First-principles data

compound; space group; system; theory; remark; result
SiO₂/GaN(1-100) stack; -; mean line of the regular N atoms inside the GaN in a stack; PBEsol on HSE06 geometries; one small model of the interface; site-to-site standard deviation of the initial-state N 1s binding energy shift 0.05 eV
amorphous multicomponent oxide with In, Ga and Zn cations in a mole ratio of 4:2:3; -; "O atom (bonded to 3 In and 1 Zn; 3.09 Å from the defect) at interstitial H (charge -1; as H on metal; nearest metals Zn at 1.6 Å, In at 2.1 Å, In at 2.9 Å, In at 3.0 Å and In at 3.1 Å)"; r²SCAN; "such values missed their lab check; a learned potential made the glass; usually not the lowest form at this charge"; "C_Q(¹⁷O) -1.73 MHz; quadrupolar asymmetry parameter ηQ 0.46"
α-alumina; R-3c, #167; N_O, charge 0, spin 1/2, about C2 symmetry, nucleus: Al with 5 O at 1.86 to 2.00 Å and 1 N at 1.89 Å, 1.89 Å from the atom with the most spin, mean of 2 alike; DD-PBE0 on HSE06 geometries; -; "²⁷Al quadrupolar coupling constant -5.80 MHz; integrated spin magnetization in the atom's Voronoi volume 0.003 electrons"
SiGe (F-43m) at 6.25% C occupancy of the Si site (1.5×10²¹ C atoms per cm³); -; ordered alloy, periodic array of neutral dopants, at the undoped r2SCAN lattice, no spin-orbit coupling; r²SCAN; not checked against measurements; host-band free-carrier count per dopant 0.00
gaseous NiCl2(cod); -; name: dichloro(1,5-cyclooctadiene)nickel; r²SCAN-D4//ωB97X-D3(BJ); not checked against measurements; "vertical IE 8.42 eV; first adiabatic ionization energy (cation relaxes to a rearranged structure) 8.01 eV; vertical electron affinity 1.78 eV; AEA 2.40 eV"
wet-etch step in which H₃PO₄ in water breaks the Ge-O bond of the SiGe cluster model GeH₂(SiH₃)-OH; -; 3 further explicit waters, etchant at 1 mol/L, associative path; ωB97M-V/SMD//B3LYP-D4; "this method missed its lab check; the change with temperature is unreliable"; "ΔG‡(80 °C, largest rise from reactants or any earlier minimum) 56.7 kJ mol⁻¹; log10 of the Eyring rate constant per bond (s⁻¹) at 80 °C and 1 M etchant 4.5; ΔG‡(160 °C, largest rise from reactants or any earlier minimum) 71.7 kJ mol⁻¹; log10 of the Eyring rate constant per bond (s⁻¹) at 160 °C and 1 M etchant 4.3"
oxygen interstitial near the heterointerface of an amorphous HfO₂ film on amorphous InGaZn₄O₇; -; 1.9 Å into the amorphous HfO2 from interface 1, bonded to 2 Hf + 1 O at charge +2, bonded to 4 Hf at charge -2; HISS; "one site in one model; shallow levels aren't counted"; "q(EF = E_VBM), a-InGaZn₄O₇ 2 e; stable defect charge for the Fermi level at the bottom of the conduction band of amorphous InGaZn₄O₇ -2 e"
wurtzite AlN with 16.7% Gd on the cation sublattice; -; (0001) film at +1% biaxial strain, one quasi-random Al40Gd8N48 cell, single domain; r²SCAN+rVV10; not checked against measurements; "elastic constant C11 301 GPa; elastic constant C12 126 GPa; elastic constant C13 112 GPa; elastic constant C33 286 GPa; elastic constant C44 96 GPa"
adlayer of Me-amd on Ni-terminated δ-Ni2Si(100) (axes b < a < c); -; 1.05 nm² cell, Me-amd: N,N'-dimethylacetamidinate; RPBE//rev-vdW-DF2; not checked against measurements; "average formation energy per adsorbate at a coverage of 1.0 nm⁻², relative to gas-phase CH₄, NH₃ and H₂ 4.87 eV; average formation energy per adsorbate at a coverage of 1.9 nm⁻², relative to gas-phase CH₄, NH₃ and H₂ 4.97 eV; average formation energy per adsorbate at a coverage of 2.9 nm⁻², relative to gas-phase CH₄, NH₃ and H₂ 5.08 eV; average formation energy per adsorbate at a coverage of 3.8 nm⁻², relative to gas-phase CH₄, NH₃ and H₂ 5.60 eV"
amorphous multicomponent oxide with In, Ga and Zn cations in a mole ratio of 3:1:2; -; O atom (bonded to 2 In and 1 Ga at 1.81 to 2.14 Å), defect-free, quenched sample 1; HSE06 on r²SCAN geometries; "such values missed their lab check; a learned potential made the glass"; C_Q(¹⁷O) 5.06 MHz
clean C54-TiSi₂(001) slab; -; "Cl atom (bonded to Si, and to Ti of the surface; Cl-Si 2.45 Å, Cl-surface Ti 2.42 Å; one of 2 alike) of intact adsorbed Si2Cl6, coverage 0.64 per nm²"; PBEsol ΔSCF on r²SCAN+rVV10 geometries; "its lab check passed, but had no case like this; the thin slab distorts; the surface is metastable, as it has a lower form; partly dissociated, with a bond stretched by over 18%; at best metastable, as a reacted form is lower; a bond of the surface opens"; Fermi-referenced Cl 2p3/2 XPS binding energy calibrated to a single measured peak 198.92 eV
amorphous HfO₂ with 6.7 OH per 100 Å² of surface; -; reaction O-H* + Ru(dmbd)(CO)3 → O-Ru(CO)3(dmbd·H)* (Ru(dmbd)(CO)3 = tricarbonyl(2,3-dimethylbutadiene)ruthenium), 1.19 nm² cell; optB88-vdW//r²SCAN+rVV10; "r2SCAN+rVV10 missed its lab check on barriers; a lower path may exist; one patch of a glass that a learned potential made"; "barrier height measured from the adsorbed state 1.82 eV; ETS relative to the separated reactants 0.63 eV"
amorphous In-Ga-Zn oxide (In:Ga:Zn = 2:1:1); -; "O atom (bonded to 2 Ga and 1 Zn; 2.66 Å from the defect) at interstitial H (charge -1; as H on metal; nearest metals Zn at 1.7 Å, Zn at 1.8 Å, In at 2.1 Å, In at 3.1 Å and In at 3.3 Å)"; LAK on r²SCAN geometries; "such values missed their lab check; a learned potential made the glass; usually not the lowest form at this charge"; C_Q(¹⁷O) 5.14 MHz
reaction [Ru(C₂H₅O₇P₂)(H₂O)₄](aq) ⇌ [Ru(C₂H₅O₇P₂)(OH)(H₂O)₃]⁻(aq) + H⁺(aq); -; ligand, in any protonation state: 1-hydroxyethane-1,1-diphosphonate; ωB97M-V/C-PCM//B3LYP-D4 with no outer waters and a literature proton hydration energy; the same calculation in ωB97M-V/SMD missed its lab check; −log Ka at 25 °C 0.3
Rh(CH₂CHCH₂)(CO)₂/SiH₃CH₃ thermal ALD process for RhSi on Si-terminated RhSi(011) (MnP type, b < a < c setting); -; doses: 10 Pa for 2 s then 100 Pa for 10 s, with 5 s purges; a mean-field microkinetic model on r²SCAN+rVV10//rev-vdW-DF2 (worse than guessing on published processes); "this model missed its lab check; growth from the precursor alone may be false; the model has no sink for the precursor's carbon, so any that stays limits growth; unlimited, CVD-like growth from an endless supply of gas, with solid C favoured; the amount may depend on the film's assumed reach"; "net growth per cycle (GPC) of Rh at 400 °C 16 atoms/nm²; net growth per cycle (GPC) of Si at 400 °C 21 atoms/nm²"
β-Si₃N₄(0001) with surface group densities of 6.0 nm⁻² for NH₂ and 6.0 nm⁻² for NH; -; "etch step (*N)2(*NH)GeF + HCl(g) → (*N)2GeClF···*NH2 (HCl adding across the Ge-N back bond (to *NH); Ge in place of the reacting Si atom), 1.50 nm² cell"; transition-state theory on r²SCAN+rVV10; "this method missed its lab check on barriers; a higher saddle may lie on the way; a proton is already shared or passed in the adsorbed state"; "log10 of the rate constant in s⁻¹ for reaction from the adsorbed state at 25 °C -5.6; log10 of the rate constant in s⁻¹ for reaction from the adsorbed state at 250 °C 2.4; log10 of the rate constant in s⁻¹ for reaction from the adsorbed state at 600 °C 6.8"
reaction Al(N(CH3)2)(Cp)* → Al(Cp)* + N(CH3)2* on Al-terminated Al3Ta(110); -; -; rev-vdW-DF2; -; "stretched Al-N bond length in the TS geometry (bond breaking) 3.23 Å; imaginary frequency of the transition state (magnitude, rigid slab) 97 1/cm; net charge on the adsorbate at the saddle point (Bader partitioning) -0.63 e; ZPVE correction to the forward barrier height -0.03 eV"
THF-loss channel leading to GaF₃⁻ in gas-phase DEA to GaF₃·THF; -; thf: tetrahydrofuran; B2GP-PLYP-D3(BJ)//ωB97X-D3(BJ); not checked against measurements; thermodynamic threshold energy at 0 K -0.31 eV
the aqueous cleavage of the Si-O bond of Si(OH)F2-OSiH3 (a cluster model of SiO2) by F⁻; -; no further explicit waters, etchant at 1 mol/L, associative path; ωB97M-V/SMD//B3LYP-D4; "this method missed its lab check; with so few waters the separated reactants lie too high, so the etchant seems too reactive"; "ΔG‡(25 °C, largest rise from reactants or any earlier minimum) 93.3 kJ mol⁻¹; log10 of the Eyring rate constant per bond (s⁻¹) at 25 °C and 1 M etchant -3.5"
gas-phase reaction In(OSiMe3)3 → In(OSiMe3)2 + OSiMe3; -; -; PBE0-D3(BJ); not checked against measurements; "BDE_298 351.4 kJ mol⁻¹; entropy of reaction at 298 K and 1 bar 207 J/(mol K)"
Si at the Σ5 (210)[001] symmetric tilt grain boundary in fcc Cu; -; one solute atom per 0.86 nm²; r²SCAN; only its sign was checked against measurements; "free-surface minus interface segregation energy per solute atom (Rice-Wang, negative = embrittling), with the solute at its as-cleaved surface site -0.02 eV; areal change in separation energy caused by the solute, with no solute rearrangement to other sites on the fracture surface 0.00 J m⁻²"
C adatom on Rh(111) precovered with 5.0 CH₃C per nm²; -; 1.01 nm² cell; r²SCAN+rVV10//rev-vdW-DF2; "the same calculation in rev-vdW-DF2 missed its lab check on clean surfaces; the slab's lower magnetic state isn't used"; "ΔE_form (ref. CH₄(g) and H₂(g)) 1.55 eV; weakening of adsorption relative to the clean surface (positive if weaker) 0.15 eV"
zinc-blende SiGe; F-43m; vacancy of Si, an ordered alloy, charge -3, spin 1/2, about C2v symmetry, nucleus: Si with 4 Ge at 2.40 Å, 6.23 Å from the atom with the most spin, mean of 4 alike; PBEsol on HSE06 geometries; the isotropic part lacks core polarization; "isotropic ²⁹Si hyperfine parameter A_iso -7.03 MHz; A_dip(²⁹Si) (A∥ = A_iso + 2A_dip) -0.82 MHz"
Ge–Ge bond scission by aqueous HF₂⁻ in GeH(SiH₃)₂-GeH₃ (SiGe cluster model); -; 3 further explicit waters, etchant at 1 mol/L, direct path with no adduct; ωB97M-V/C-PCM//B3LYP-D4; "this method missed its lab check; no saddle was found, so a constrained structure stands in for it; a structure keeps a stray imaginary mode"; G_rel of the second TS (H transfer and Ge–O bond formation, 25 °C, zero at the isolated reactants) 163.0 kJ mol⁻¹